First-principles data

With transition-state theory on HSE06-D3(BJ)//r2SCAN+rVV10 with a CCSD(T) cluster correction, we obtain for the etch step (*O)3SiBr + HF(g) → (*O)3SiF + HBr(g) (HF replacing Br) on hydroxylated α-cristobalite SiO₂(101) (4.9 OH/nm², single silanols) (simulation cell of 1.63 nm²) (remark: r2SCAN+rVV10 missed its lab check on barriers) a log10 k (k in s⁻¹, reaction from the adsorbed state, 25 °C) of -18.4, a log10 k (k in s⁻¹, reaction from the adsorbed state, 250 °C) of -5.2 and a log10 k (k in s⁻¹, reaction from the adsorbed state, 600 °C) of 1.8.
Calculations on a surface Hf atom (bonded to 6 O, and to Cl of the adsorbate; 3.1 Å below the adsorbate-free surface's top heavy atom) beside the adsorbed product of the step O-H* + O-HfCl3* → (O)2HfCl2* + HCl (earlier: HfCl4 binds at O-H and loses Cl as HCl) on amorphous HfO₂ bearing 6.7 OH groups per square nanometer (surface coverage 0.84 nm⁻²) with r2SCAN ΔSCF on r2SCAN+rVV10 geometries (remark: its lab check passed, but had no case like this; one small patch, and a learned potential made the glass; the product may have lower forms; less sure for a transition metal in a compound) yield a Hf 4f7/2 core-level shift with respect to the substrate line of 0.42 eV, an initial-state contribution to the Hf 4f7/2 core-level shift relative to the substrate peak of 0.37 eV and a final-state component of the Hf 4f7/2 CLS (referenced to the substrate line) of 0.05 eV.
With r2SCAN+rVV10, we obtain for MoO₂Cl₂ on the AlN(0001) surface with three F atoms per four top-layer Al (molecularly adsorbed at 1.00 per nm²) (remark: the slab has an unscreened polarization field; a bond of the surface opens) a shortest interfacial Mo-F bond, adsorbate Mo to substrate F of 2.27 angstrom, a shortest interfacial O-Al bond, adsorbate O to substrate Al of 1.87 angstrom, a largest change in Mo-O bond length on adsorption of 0.064 angstrom and a largest change in Mo-Cl bond length on adsorption of -0.061 angstrom.
Calculations on an In atom (with a share of the trapped electrons; neighbours O at 2.15, 2.20, 2.31 and 2.61 Å; nearest metal In at 2.87 Å; 5.34 Å from the defect) at interstitial H (charge -1; as a hydroxyl; nearest metals Ga at 2.4 Å, Zn at 2.5 Å, In at 2.6 Å, Zn at 2.8 Å and Zn at 2.8 Å) in In-Ga-Zn oxide (amorphous, 1:3:2 metal atomic ratio) with HSE06 ΔSCF on r2SCAN geometries (remark: not checked against measurements; a learned potential made the glass; metals trap two of the electrons, and in HSE06 such forms are almost never as stable as charge +1; without the cell's charged background, about 0.2 eV higher per unit of positive charge) yield an In 3d XPS binding energy shift vs. the mean over In atoms in the defect-free film of -0.07 eV.
With r2SCAN+rVV10//rev-vdW-DF2, we obtain for MoOCl₄_ad on the Si termination of tetragonal MoSi₂(112) already bearing I adatoms at an areal density of 5.6 nm⁻² (in-plane cell area 1.24 nm²) (remark: the same calculation in rev-vdW-DF2 missed its lab check on clean surfaces; the surface itself rearranges; the layer rearranges into a higher form than its reference, and a lower one may exist; the search may have missed a lower arrangement of the layer) a ΔE_ads (negative for stable adsorption) of -1.93 eV.
With HSE06 on r2SCAN+rVV10 geometries, we obtain for antipolar orthorhombic (Pbca) Hf₀.₅Zr₀.₅O₂ doped with 3.12 cat.% Zn, charge-compensated by oxygen vacancies on 1.56% of the O sites (coherent with the (111) plane of the polar phase at -2% biaxial strain, in its own most stable orientation, one SQS supercell (Zr₁₆Hf₁₅ZnO₆₃)) (remark: not checked against measurements) a computed bandgap energy (counting any defect levels) of 5.4 eV.
Calculations on the recoil ejection of Al from the surface of clean α-Al₂O₃(0001) surface (24.06 eV recoil of the topmost Al atom (3 Al-O bonds to the surface) at 50° to the outward normal, random open azimuth, 1.37 nm² supercell, 0 K, one trajectory) with r2SCAN molecular dynamics yield a backward pull on the Al atom 6.42 fs into the trajectory of -0.75 eV/Å, a backward pull on the Al atom 11.98 fs into the trajectory of 3.33 eV/Å, a backward pull on the Al atom 18.84 fs into the trajectory of 5.25 eV/Å, a backward pull on the Al atom 26.41 fs into the trajectory of 2.72 eV/Å, a backward pull on the Al atom 35.58 fs into the trajectory of 2.46 eV/Å and a backward pull on the Al atom 45.47 fs into the trajectory of 1.78 eV/Å.
With BEEF-vdW on rescaled rev-vdW-DF2 geometries, we obtain for substitutional Rh on the Ta site 0.6 Å below the N-terminated ε-TaN(101̄1) surface (remark: the same calculation in rev-vdW-DF2 missed its lab check on pure metals) a formation energy of substitutional Rh on the Ta site (referenced to the elemental solids) of 1.38 eV.